{"formula": "Au", "sg": "Fm3̄m", "case": "suspended (100)-oriented film, 0.41 nm in thickness,, number of atomic layers N = 2", "xc": "DFT (r2SCAN)", "remark": "this method missed its lab check on elements' work functions", "Φ [eV]": 5.34}
{"formula": "wurtzite-type AlN with boron substituted on 16.7% of the cation sites", "case": "(0001) film, +1% biaxial strain, one Al₄₀B₈N₄₈ SQS", "xc": "r²SCAN+rVV10", "remark": "this method missed its lab check", "high-frequency relative permittivity ε∞ perpendicular to c": 4.37, "ε∞,∥": 4.51}
{"formula": "gaseous Ta(OH)⁺", "case": "quartet, cation of: hydroxotantalum", "xc": "ωB97X-D3(BJ)", "remark": "a ground state's spin is unsure", "harmonic wavenumber of normal mode 1 of 4 in order of increasing frequency [cm⁻¹]": 390, "harmonic wavenumber of normal mode 2 of 4 in order of increasing frequency [cm⁻¹]": 396, "harmonic wavenumber of normal mode 3 of 4 in order of increasing frequency [cm⁻¹]": 881, "harmonic wavenumber of normal mode 4 of 4 in order of increasing frequency [cm⁻¹]": 3868}
{"formula": "F at the coincidence interface of Ir(111) with Ti-terminated TiN(111)", "case": "substituting on the most compressed Ir site, one solute atom per 1.02 nm², matched at 16:13 surface cells, rotated by 13.9°, TiN strained by 0.8% and 0.8%", "xc": "DFT (r2SCAN)", "remark": "not checked against measurements; an idealized interface, with no sites tried inside the TiN", "segregation energy ΔE_seg from a bulk Ir substitutional site (negative if bound) [eV]": -0.72}